DFT results

1. Rb2HgCdF6 in Fm-3m: DFT-r2SCAN rubidium 4p occupation number per atom 6.0, centroid of the occupied Rb 4p PDOS (E$_{VBM}$ = 0) -8.76 eV, mercury 5d occupation number per atom 9.9, centroid of the occupied Hg 5d PDOS (E$_{VBM}$ = 0) -4.10 eV, cadmium 4d occupation number per atom 9.9, centroid of the occupied Cd 4d PDOS (E$_{VBM}$ = 0) -5.70 eV
2. skutterudite PrOs$_{4}$As$_{12}$: DFT-r2SCAN free-carrier plasma energy without interband screening 2.05 eV, first (lowest) plasmon energy 19.21 eV, solar absorptance α$_{s}$ (opaque) 56 %, T$_{lum}$ (film thickness 10 nm) 27 %, avg. Im ε$_{inter}$ for λ from 800 to 2500 nm 5.8
3. Ba$_{3}$RhC$_{4}$ in C2/m, no. 12: DFT-r2SCAN stiffness coefficient c$_{44}$ 19.1 GPa, stiffness coefficient c$_{55}$ 27.9 GPa, stiffness coefficient c$_{66}$ 9.5 GPa, stiffness coefficient c$_{15}$ -21.8 GPa, stiffness coefficient c$_{25}$ 9.6 GPa, stiffness coefficient c$_{35}$ 11.8 GPa
4. CsLuW$_{2}$O$_{8}$ in P2/c, no. 13: DFT-r2SCAN electric field gradient V$_{zz}$ at Cs 7.84 ×10²¹ V/m², η of the EFG at Cs 0.35, absolute value of eQV_zz/h at the cesium nucleus 0.650 MHz, Cs NQR frequency ν$_{NQR}$ (highest line) 0.138 MHz, electric field gradient V$_{zz}$ at Lu 7.59 ×10²¹ V/m², η of the EFG at Lu 0.58